First-principles data

[r²SCAN] CeBiHf₆Si₈O₃₂ [I-4] (remark: the magnetic order is undecided): net moment = 0.02 μB/atom
[r²SCAN] MgSc₈(SH)₆S₁₀ [C2], (010) facet: surface energy = 0.47 J/m2
[r2SCAN+rVV10] GdBi₁₅Te₁₆Se₁₆ [P1]: volume = 31.5 Å³/atom
[r²SCAN] Li₆MgTe₄ [P-4m2]: volume = 24.9 Å³/atom